DFT results

crystal; case; method; length of the shortest bond between central Ti and ligand O [Å]; longest Ti(center)–O(ligand) distance [Å]; smallest angle between two Ti–O bonds at the same Ti atom [degrees]; θ_max(O–Ti–O) [degrees]
gaseous Ti(OtBu)4; name: tetrakis(tert-butoxo)titanium; ωB97X-D3(BJ); 1.794; 1.805; 108; 111